DFT results

| compound | symmetry | case | theory | result |
|---|---|---|---|---|
| Mn2SiGe | P21 | +0.8% biaxial strain in the (001) plane | GGA-PBEsol | volume 12.0 Å³/atom |
| C₉H₈BrNO | P1̄, triclinic | at 6 GPa | r²SCAN0 | calculated minimum direct energy gap 4.738 eV |